{"formula": "AuCuZnAl", "sg": "P4mm, no. 99", "xc": "HSE06 hybrid DFT", "remark": "doubtful: it includes the strain energy of another functional's geometry", "formation energy from the elements [eV atom⁻¹]": -0.2}
{"formula": "YScO3", "sg": "R3c, no. 161", "xc": "r2SCAN meta-GGA", "formation energy from the elements [eV atom⁻¹]": -3.8}
{"formula": "Au4Ag3", "sg": "I4/mmm, no. 139", "xc": "vdW-DF3-opt2", "remark": "doubtful: it includes the strain energy of another functional's geometry", "formation energy from the elements [eV atom⁻¹]": 0.0}
{"formula": "MgTi2Rh3", "sg": "P4/mmm", "xc": "r2SCAN meta-GGA", "formation energy from the elements [eV atom⁻¹]": -0.8}
{"formula": "Rb2Ag2ThS4", "sg": "C2/m, no. 12", "xc": "GGA-PBEsol", "formation energy from the elements [eV atom⁻¹]": -1.2}
{"formula": "LiAgF2", "sg": "R-3m, no. 166", "xc": "GGA-PBEsol", "formation energy from the elements [eV atom⁻¹]": -1.9}
{"formula": "Ti2VCN2", "sg": "Cm, no. 8", "xc": "PET-OMat-S (machine-learned potential)", "formation energy from the elements [eV atom⁻¹]": -1.0}
{"formula": "BiSb3STe5", "sg": "Pm, no. 6", "xc": "DFT-LDA", "remark": "doubtful: it includes the strain energy of another functional's geometry", "formation energy from the elements [eV atom⁻¹]": -0.2}
{"formula": "Ga2STe2", "sg": "Cc, no. 9", "xc": "r2SCAN+D4", "remark": "doubtful: it includes the strain energy of another functional's geometry", "formation energy from the elements [eV atom⁻¹]": -0.5}
{"formula": "Sc4AsP2Bi", "sg": "P2/m", "xc": "GGA-PBEsol", "formation energy from the elements [eV atom⁻¹]": -1.3}
{"formula": "VNi", "sg": "P21/m, no. 11", "xc": "SevenNet-l3i5 (machine-learned potential)", "formation energy from the elements [eV atom⁻¹]": -0.2}
{"formula": "Ba2NiN2", "sg": "Fmmm, no. 69", "xc": "DFT-LDA", "remark": "doubtful: it includes the strain energy of another functional's geometry", "formation energy from the elements [eV atom⁻¹]": -0.6}